DFT results

Na3Li2ReO6 in C2/m, monoclinic by DFT-r2SCAN → mh* along a 2.8 m0, mh* (∥ b) 3.5 m0
Dy2Te4O11 in C2/c, monoclinic by DFT-r2SCAN → hole effective mass at 6° from the c axis 1.1 m0, mh* (∥ b) 4.8 m0, hole eff. mass (6° from bc-plane normal) 6.0 m0
Ca2CeHfAs4 in P2/m, monoclinic by DFT-r2SCAN → mh* (∥ b) 0.53 m0, mh* (5° from a) 0.64 m0, hole effective mass at 5° from the normal to the ab plane 1.1 m0
BiInO3 in C2/c, monoclinic by DFT-r2SCAN → hole effective mass along a direction 16° from [101] 2.8 m0, mh* (∥ b) 3.9 m0, hole effective mass along a direction 14° from [10−1] 7.0 m0
C12H12BF2N3O in P-1, triclinic by r2SCAN+rVV10 → mh* (9° from a) 2.4 m0, hole effective mass at 16° from the c axis 13 m0
DyYGeCl2 in P3m1, trigonal by r2SCAN+rVV10 → effective hole mass parallel to the ab plane 0.67 m0, c-axis hole mass mh,c 17 m0
CaCoF5 in C2/c by r2SCAN+U → hole effective mass along a* 1.8 m0, mh* (∥ b) 17 m0, c-axis hole mass mh,c 50 m0
Ac3Al2TiO9 in C2/m, monoclinic by r2SCAN+U → hole effective mass along a direction 15° from [10−1] 9.2 m0, hole effective mass at 20° from the normal to the ab plane 22 m0, mh* (∥ b) 23 m0
beta-NiC2O4 by r2SCAN+U → mh* (2° from a) 3.2 m0, hole effective mass at 2° from the normal to the ab plane 8.7 m0, mh* (∥ b) 9.0 m0
SrAgSF in P4/nmm, tetragonal by DFT-r2SCAN → effective hole mass parallel to the ab plane 0.83 m0
AgRhSnS4 in Imma, orthorhombic by DFT-r2SCAN → mh* along a 0.39 m0, c-axis hole mass mh,c 2.9 m0, mh* (∥ b) 4.3 m0
PbMgCd2F8 in P2/m, monoclinic by DFT-r2SCAN → hole effective mass along a direction 12° from [10−1] 0.85 m0, mh* (∥ b) 1.6 m0, hole effective mass along a direction 11° from [101] 12 m0